First-principles data

Crystal, Space group, Functional, Remark, Result
YMg2Au8, C2/m, r²SCAN, -, colour parameter L* 87; a* coordinate in CIELAB color space -2; b* (CIELAB color) 8; CIELAB chroma C* 8
C10H12Br7Mo3S8, P-1, r2SCAN+rVV10, -, average Mo Bader charge 0.95 e; average C Bader charge -0.25 e; average H Bader charge 0.08 e; average S Bader charge 0.30 e; average Br Bader charge -0.52 e
Na3Sm2YS6, C2/m, HSE, 4f levels left out, computed energy gap 3.16 eV
Sc6IrPt5, Cmmm, r²SCAN, -, average atomic basin volume of scandium from Bader analysis 10.0 Å³; average atomic basin volume of iridium from Bader analysis 25.2 Å³; average atomic basin volume of platinum from Bader analysis 25.1 Å³